Computed values

With optB88-vdW//r²SCAN+rVV10, we obtain for the reaction Ru(PhEt)(Et-chd) → Ru(PhEt)* + Et-chd* (Ru(PhEt)(Et-chd) = (1-ethyl-1,4-cyclohexadiene)(ethylbenzene)ruthenium) at a full inhibitor layer of butanal (bound by butanal → C4H7O* + ½ H2; 5.6 per nm²) on clean TiN(100) surface (1.78 nm² supercell) (remark: not checked against measurements; from a constrained structure, not a true saddle; its electronic state is in doubt) a transition-state energy (relative to the separated reactants) of 4.77 eV, an activation barrier (from the adsorbed state) of 5.62 eV and a shift of the transition-state energy by the inhibitor (inhibited less uninhibited surface, each at its best site) of 4.79 eV.
Calculations on a Zn atom (bonded to 4 O; 3.27 Å from the defect) at interstitial H (charge -1; as H on metal; nearest metals Zn at 1.6 Å, Zn at 1.7 Å, Zn at 2.9 Å, In at 2.9 Å and Ga at 3.0 Å) in amorphous multicomponent oxide with In, Ga and Zn cations in a mole ratio of 5:1:3 with LAK on r²SCAN geometries (remark: such values missed their lab check; a learned potential made the glass; usually not the lowest form at this charge) yield a quadrupole coupling C_Q of ⁶⁷Zn of 27.9 MHz.
With ωB97M-V//ωB97X-D3(BJ), we obtain for the gas-phase bond fission of ZrF(OH)₂ yielding Zr(OH)₂ + F (remark: not checked against measurements; a ground state's spin is unsure) a bond dissociation energy at 0 K of 7.01 eV.
With DFT (r2SCAN), we obtain for an In atom (bonded to 5 O; to 6 O without the defect; 3.70 Å from the defect) at interstitial H (charge -1; as a hydroxyl; nearest metals Ga at 2.2 Å, Zn at 2.3 Å, Ga at 2.7 Å, Ga at 2.7 Å and In at 3.0 Å) in amorphous InGaZnO₄ (a-InGaZnO₄) (remark: not checked against measurements; a learned potential made the glass; metals trap two of the electrons, and in HSE06 such forms are almost never as stable as charge +1; without the cell's charged background, about 0.2 eV higher per unit of positive charge; with the core hole its sign may differ) an initial-state In 1s binding-energy shift (relative to its element's mean in the defect-free film) of 0.07 eV and an initial-state In 1s binding-energy shift (relative to the same atom without the defect) of 0.15 eV.
With transition-state theory on r²SCAN+rVV10, we obtain for the reaction BuCHCH2 → C6H11* + H* (by C-H scission; BuCHCH2 = 1-hexene) on clean copper (111) surface (0.88 nm² slab cell, gas phase at 10 Pa) (remark: this method missed its lab check on sticking probabilities) a Arrhenius activation energy of the reaction from the adsorbed state (250 °C) of 0.75 eV, a log10 of the prefactor of the reaction from the adsorbed state in s⁻¹ (250 °C) of 12.7, a log10 of the rate constant of the reaction from the adsorbed state in s⁻¹ (250 °C) of 5.5, a log10 of the reverse rate constant in s⁻¹ (250 °C) of 6.8 and a log10 of the reaction probability per collision (250 °C) of -3.4.
With scalar-relativistic r²SCAN, we obtain for an isolated pair of neutral Hf and Re atoms (lowest electronic state found, classical scattering by the repulsive part of the potential, Hf striking Re at rest, by laboratory energy) (remark: not checked against measurements) a nuclear stopping cross section (at 196 eV) of 481 eV Å², a nuclear stopping cross section (at 588 eV) of 1000 eV Å², a nuclear stopping cross section (at 1959 eV) of 2050 eV Å² and a nuclear stopping cross section (at 5876 eV) of 3680 eV Å².
With DFT (r2SCAN), we obtain for an O vacancy (charge +1; the missing O was bonded to 2 Ga and 1 Zn; nearest metals Ga at 1.9 Å, Zn at 1.9 Å, Ga at 2.5 Å, Zn at 3.0 Å and Ga at 3.4 Å) in amorphous Ga-Zn mixed oxide with a molar Ga-to-Zn ratio of 1:1 (remark: not checked against measurements; a learned potential made the glass; this form is never the stable one in HSE06) a standard deviation of the whole ESR pattern from In, Ga and H hyperfine splittings of 69.1 mT, a standard deviation of the whole ESR pattern from In, Ga and H hyperfine splittings (without the nucleus that adds most) of 1.1 mT and a participation ratio of the spin (as a share of a cell of about 160 atoms) of 0.041.
With r²SCAN with semicore states, we obtain for an In atom (bonded to 6 O at 2.06 to 2.28 Å) in amorphous multicomponent oxide with In, Ga and Zn cations in a mole ratio of 5:1:6 (pristine, quenched model 1) (remark: such values missed their lab check, which had only other elements; a learned potential made the glass) a quadrupole coupling C_Q of ¹¹⁵In of 194 MHz.
With LAK on r²SCAN geometries, we obtain for an O atom (bonded to 3 Ga; 3.02 Å from the defect) at interstitial H (charge -1; as H on metal; nearest metals Ga at 1.7 Å, In at 2.0 Å, Ga at 3.1 Å, Ga at 3.2 Å and Ga at 3.2 Å) in amorphous In-Ga oxide (In:Ga = 1:5) (remark: such values missed their lab check; a learned potential made the glass; usually not the lowest form at this charge; includes a lasting rearrangement of the glass) a quadrupole coupling C_Q of ¹⁷O of 4.75 MHz.
With DFT (r2SCAN), we obtain for magnesium-doped HfO₂ in the polar Pca2_1 phase, Mg on 3.12% of cation sites with compensating V_O on 1.56% of O sites ((111) thin film under +1% epitaxial strain, equal biaxial, one Hf₃₁MgO₆₃ SQS supercell, single-domain, Cartesian 1 along the longest lattice vector of the polar cell, 3 along +P with fluorite as the zero of polarization) (remark: not checked against measurements) an elastic constant C44 of 86 GPa, an elastic constant C55 of 74 GPa and an elastic constant C66 of 116 GPa.
Calculations on the reaction [Zr(OH)₄(H₂O)₂] + C₂H₄O₃ ⇌ [Zr(C₂H₂O₃)(OH)₂(H₂O)₃] + H₂O in aqueous solution (ligand, in any protonation state: glycolate) with ωB97M-V/SMD//B3LYP-D4 with no outer waters (remark: not checked against measurements, and ωB97M-V/SMD's mean absolute error on binding constants is 8.1 log units) yield a log10 of the equilibrium constant at 25 °C of 5.8 and a standard Gibbs energy of reaction at 25 °C of -33.3 kJ/mol.
With r²SCAN-D4/SMD//B3LYP-D4 with no outer waters and a literature proton hydration energy, we obtain for the reaction [Cu(C₅H₇O₂)(H₂O)₄]⁺ ⇌ [Cu(C₅H₇O₂)(OH)(H₂O)₂] + H₂O + H⁺ in aqueous solution (ligand, in any protonation state: acetylacetonate) (remark: the same calculation in ωB97M-V/SMD missed its lab check; the method's mean absolute error on like measurements is 4.0 log units) a pKa at 25 °C of 8.4.
With HSE06 on r²SCAN geometries, we obtain for an O atom (bonded to 4 In; 2.75 Å from the defect) at an O vacancy (charge +2; the missing O was bonded to 4 In; nearest metals In at 2.5 Å, In at 2.6 Å, In at 2.6 Å, In at 2.8 Å and In at 3.3 Å) in amorphous In₂O₃ (a-In₂O₃) (remark: such values missed their lab check; a learned potential made the glass) a quadrupole coupling C_Q of ¹⁷O of 3.68 MHz.
Calculations on (dimethylamino)trimethylsilane adsorbed on wurtzite CoO(0001) with 5.7 bridging OH per nm² (a model of cobalt's native oxide) (1.40 nm² cell) with optB88-vdW//r²SCAN+rVV10 (remark: not checked against measurements; this method nearly closes the oxide's gap) yield a molecular adsorption energy (negative if bound) of -0.88 eV.
With DFT (LDA), we obtain for the polar Pca2₁ phase of ZrO₂ with 3.12 cat.% Ta and N on 1.56% of anion sites (stress-free, one Zr₃₁TaO₆₃N SQS, homogeneous ferroelectric reversal, oxygen shifting across the cation planes via the Pbcm phase) (remark: the same calculation in r2SCAN+rVV10 missed its lab check; real films switch at far lower fields) an intrinsic coercive field from the path's steepest slope (forward) of 15.4 MV/cm and an intrinsic coercive field from the path's steepest slope (backward) of 15.1 MV/cm.
With HSE06 on r²SCAN geometries, we obtain for an In atom (bonded to 4 O; 3.48 Å from the defect) at interstitial H (charge +1; as a hydroxyl; nearest metals Ga at 2.5 Å, In at 2.5 Å, In at 2.5 Å, Zn at 2.7 Å and In at 3.3 Å) in amorphous multicomponent oxide with In, Ga and Zn cations in a mole ratio of 4:1:1 (remark: such values missed their lab check, which had only other elements; a learned potential made the glass; the sign means little, as η is near 1) a quadrupole coupling C_Q of ¹¹⁵In of -151 MHz.
With DFT (r2SCAN), we obtain for an O vacancy holding one H (charge 0; as H on metal; the missing O was bonded to 3 Ga; nearest metals Ga at 1.7 Å, Ga at 2.2 Å, Ga at 2.4 Å, Ga at 3.1 Å and Zn at 3.5 Å) in amorphous Ga-Zn mixed oxide with a molar Ga-to-Zn ratio of 5:1 (remark: not checked against measurements; a learned potential made the glass; this form is never the stable one in HSE06) a standard deviation of the whole ESR pattern from In, Ga and H hyperfine splittings of 152.2 mT, a standard deviation of the whole ESR pattern from In, Ga and H hyperfine splittings (without the nucleus that adds most) of 8.7 mT and a participation ratio of the spin (as a share of a cell of about 170 atoms) of 0.023.
Calculations on the reaction O-SiMe3* + MoO2Cl2 → O-MoO2Cl* + SiMe3Cl (inhibitor's displacement; following O-H* + SiMe3(NMe2) → O-SiMe3* + HNMe2; the grafted Si is bonded to one O of the surface) on low-cristobalite SiO₂(101) with 4.9 single silanol groups per square nanometre (1.63 nm² surface cell) with transition-state theory on HSE06-D3(BJ)//r²SCAN+rVV10 (remark: not checked against measurements) yield a log10 of the rate constant of crossing the barrier in s⁻¹ (from the adsorbed state, 300 °C) of -7.9 and a log10 of the rate constant of crossing the barrier in s⁻¹ (from the adsorbed state, 400 °C) of -5.1.
Calculations on an ordered monolayer of the carboxylic acid C3H6O2 (R-COOH → RCOO* + H*, R = ethyl, H* on a surface anion) on (001) face of bare monoclinic HfO₂ (packing density 3.79 molecules/nm², 1 per supercell) with BEEF-vdW on rev-vdW-DF2 geometries (remark: not checked against measurements; includes a rearrangement of the surface) yield a reaction energy per molecule (from the uncoated surface and the gas, negative if favourable) of -1.78 eV.
Calculations on gaseous TaMe5 (name: pentamethyltantalum) with ωB97X-D3(BJ) yield a zero-point energy of 4.782 eV.
Calculations on anatase TiO₂ (001), hydroxylated with 4.7 terminal OH per nm², at a HCl coverage of 0.8 per nm² (1.28 nm² surface cell) with r²SCAN+rVV10 (remark: a rebuilt layer, which a real surface needn't reach) yield a mean Bader charge before the modification (surface Ti bonded to 1 Cl of the added atoms) of 2.31 e, a mean Bader charge after the modification (surface Ti bonded to 1 Cl of the added atoms) of 2.28 e, a mean length of the intact back bonds to O before the modification (surface Ti bonded to 1 Cl of the added atoms) of 1.977 Å and a mean length of the intact back bonds to O after the modification (surface Ti bonded to 1 Cl of the added atoms) of 1.968 Å.
Calculations on the reaction Si-O + H2O → Si-OH + H-O of one molecule with one Si-O bond in non-crystalline HfSiO₄ (one bond chosen for product stability, 1.68 Å long, coordination 4 O at the attacked Si and 2 Si at the leaving O, angle at that O 130°) with r²SCAN on r²SCAN+rVV10 geometries (remark: not checked against measurements; a learned potential made the glass; other bonds change too; the search is unsure in glasses with a metal) yield an energy of the molecule beside the bond before it reacts (relative to the free gas and the empty glass) of -1.04 eV.
Calculations on an O atom (bonded to 3 In and 1 Ga at 1.84 to 2.27 Å) in amorphous multicomponent oxide with In, Ga and Zn cations in a mole ratio of 2:2:1 (pristine, quenched model 8) with DFT (r2SCAN) (remark: such values missed their lab check; a learned potential made the glass) yield a quadrupole coupling C_Q of ¹⁷O of -2.65 MHz and a field-gradient asymmetry η of 0.34.
With PBEsol ΔSCF on r²SCAN geometries, we obtain for O on the N site (O_N) in beta-N₄Si₃ (charge +1, on the N site with 3 Si at 1.73 Å, atom: Si with 3 N at 1.71 Å and 1 O at 1.80 Å, 1.8 Å from the defect) (remark: such values missed their lab check; the frozen core may make Si's shifts 10 to 20% too large) a core-level Si 2p binding-energy shift (relative to the perfect crystal) of 1.28 eV.